First-principles data

## CrP (chromium phosphide) in I41md, in the unit cell of VP
revTPSS results
net moment: 0.34 μB/atom

## Ta3VB4 in Pmm2
r2SCAN results
density: 12.30 g/cm³
mean distance to the nearest neighbour: 2.107 Å
lattice constant a: 3.109 Å
lattice constant b: 3.235 Å
lattice constant c: 8.550 Å
mean distance from the V site to its 7 nearest neighbours: 2.355 Å